First-principles data

HSE06 gives interstitial H near the HfO₂–InP(001) interface (In-terminated InP) (6.2 Å into the InP from interface 2, the lower cation-terminated (001) face of InP against HfO2, bonded to 1 P at charge +1, bonded to 1 In at charge -1) (remark: one site in one model; its depth differs with its charge; this method missed its lab check) a +1/-1 trap level above the InP valence band edge of 1.31 eV, an energy from the +1/-1 defect transition level up to the InP CBM of 0.01 eV, an E_t − E_v (+1/-1), a-HfO₂ of 2.83 eV and a trap level (+1/-1) below E_C of a-HfO₂ of 2.73 eV.

TASK gives an O vacancy near the Al₂O₃/In-terminated InP(001) interface (3.3 Å into the amorphous Al2O3 from interface 2, the lower cation-terminated (001) face of InP against Al2O3, at a site bonded to 3 Al) (remark: one site in one model; one charge is only metastable; a nearby site is lower; a lower state of another sort isn't counted; includes a wider rearrangement of the stack; a lower structure may be missing; the same calculation in HSE06 missed its lab check) a +2/+1 trap level above the InP valence band edge of 2.47 eV.